Calculated properties

Within PBEsol, AlCuAuZr [F4̄3m, No. 216] (at the lattice parameters of ZrNiCuAl) (remark: doubtful) is found to have a mean Fermi velocity ⟨vF⟩ of 6.479 10⁵ m/s.
AuTiZr₂ [P4/mmm, No. 123] ((100) in-plane biaxial strain of +1.6%) was studied in PBEsol (remark: doubtful), where its mean Fermi velocity ⟨vF⟩ equals 2.515 10⁵ m/s.
Within HSE06, β-ZrSi [Cmcm] (+2% biaxial strain in the (010) plane) (remark: doubtful) is found to have a mean Fermi velocity ⟨vF⟩ of 5.022 10⁵ m/s.
Within WC, Au₃Ni [P4/mmm, No. 123] (remark: doubtful) is found to have a mean Fermi velocity ⟨vF⟩ of 4.154 10⁵ m/s.
Within optB86b-vdW, PtRhRu₂ [P2/m, No. 10] is found to have a mean Fermi velocity ⟨vF⟩ of 4.405 10⁵ m/s.
IrLi [P6̄m2, No. 187] was studied in vdW-DF (remark: doubtful), where its mean Fermi velocity ⟨vF⟩ equals 4.679 10⁵ m/s.
ScSrBa₂ [P4mm, No. 99] was studied in PBEsol (remark: doubtful), where its mean Fermi velocity ⟨vF⟩ equals 1.971 10⁵ m/s.
Within LDA, AlAg₃ [Pmm2, No. 25] (remark: doubtful) is found to have a mean Fermi velocity ⟨vF⟩ of 9.373 10⁵ m/s.
Within r2SCAN, PtAl [P4/mmm, No. 123] (remark: doubtful) is found to have a mean Fermi velocity ⟨vF⟩ of 10.07 10⁵ m/s.
Within r2SCAN, Pt₂MoW [Pmmm, No. 47] (at the lattice parameters of WMoRh₂) (remark: doubtful) is found to have a mean Fermi velocity ⟨vF⟩ of 3.590 10⁵ m/s.
AgIn3 [P4/mmm] was studied in SG4, where its mean Fermi velocity ⟨vF⟩ equals 10.35 10⁵ m/s.
Within HSE06, AgRuGa [Pmmm] (remark: doubtful) is found to have a mean Fermi velocity ⟨vF⟩ of 7.103 10⁵ m/s.